Computed values

- InGaZnO4 (amorphous), In atom (with a share of the trapped electrons; neighbours O at 2.16, 2.16, 2.21 and 2.29 Å; nearest metal Zn at 2.79 Å; 1.71 Å from the defect) at an O vacancy (charge 0; the missing O was bonded to 1 In and 3 Zn; nearest metals Zn at 1.6 Å, In at 1.7 Å, Zn at 1.8 Å, Zn at 2.8 Å and Zn at 3.3 Å): LAK on r²SCAN geometries (remark: such values missed their lab check, which had only other elements; a learned potential made the glass; includes a lasting rearrangement of the glass) C_Q(¹¹⁵In) -154 MHz, electric field gradient asymmetry parameter 0.58
- the aqueous cleavage of the Si-O bond of Si(OH)3-OSiH3 (a cluster model of SiO2) by HF with H3PO4, 3 further explicit waters, etchant at 1 mol/L, its parts already together, associative path: ωB97M-V/SMD//B3LYP-D4 (remark: this method missed its lab check) Gibbs free energy barrier at 25 °C (largest rise from the reactants or any preceding minimum) 52.0 kJ mol⁻¹, decadic logarithm of the Eyring–Polanyi rate per bond in s⁻¹ at 25 °C with the pre-formed etchant complex at 1 mol dm⁻³ 3.7
- pristine Cu(111), (diethylamino)trimethylsilane adsorbed, 0.88 nm² of surface per supercell: transition-state theory on optB88-vdW//r²SCAN+rVV10 (remark: not checked against measurements) Arrhenius E_des for intact molecular desorption at 250 °C 0.81 eV, log10(k_des/s⁻¹) for molecular desorption at 150 °C 7.8, log10(k_des/s⁻¹) for molecular desorption at 250 °C 9.7, log10(k_des/s⁻¹) for molecular desorption at 350 °C 11.0, log10(k_des/s⁻¹) for molecular desorption at 450 °C 11.8
- the gas-phase reaction Zr(vinyl)(NMe2)3 → ZrH(NMe2)3 + C2H2: PBE0-D3(BJ) (remark: not checked against measurements; the saddle lies below the separated products) ΔH‡ (298 K), one step 191.7 kJ mol⁻¹, single-step entropy of activation, ΔS‡, at 298 K and 1 bar -9 J/(mol K)
- SiO2 on the polar faces of 4H-SiC, added F atom (bonded to 1 Si at 1.59 Å; 0.7 Å into the amorphous SiO2 from the interface at the Si face (0001) of 4H-SiC) at a Si dangling bond (backed by three C) with added F (charge 0; 0.1 Å into the 4H-SiC from the interface at the Si face (0001) of 4H-SiC) in a stack: HSE06 (remark: one small model of the interface) IAO-derived net atomic charge q(F) in the ground state -0.52 e
- dissociation of adsorbed OH into adsorbed H and O on N/Ti-terminated TiN(100): optB88-vdW//rev-vdW-DF2 (remark: the same calculation in rev-vdW-DF2 missed its lab check) barrier height from the adsorbed reactant to the transition state 1.13 eV
- gaseous NbCl4(hmds), hmds: bis(trimethylsilyl)amido: PBE0-D3(BJ) shortest center-to-ligand Nb-Cl distance 2.299 Å, largest Nb-Cl separation between central Nb and a ligand Cl 2.351 Å, Nb-N bond distance, center to ligand 1.891 Å, intrinsic atomic orbital charge on the central Nb 1.35 e, q_Bader(Nb), central atom 2.46 e
- the gas-phase dissociative electron attachment e⁻ + WCl5(NHMe) → WCl4(NHMe)⁻ + Cl: PBE0-D3(BJ)//ωB97X-D3(BJ) (remark: not checked against measurements) minimum energy thermochemically required for the reaction at 0 K -0.75 eV